crystal  space group  functional  volume [Å³/atom]
Sc₂Tc₃Ni  R3̄m, no. 166  r²SCAN  16.0
Hg₃V₂O₆  C2/m, no. 12  r²SCAN  18.2
Al₄GeO₈  P4₂/nnm, no. 134  r²SCAN  9.2
Be₂GeS₄  I4̄2m, no. 121  r²SCAN  17.6